Computed values

With GGA-PBEsol, we obtain for orthorhombic CN3Ti2V2 in Cmmm, No. 65 a cell volume per atom of 9.0 A^3/atom.
With optB86b-vdW, we obtain for Ta4Ru3 in P6/mmm a cell volume per atom of 16.3 A^3/atom.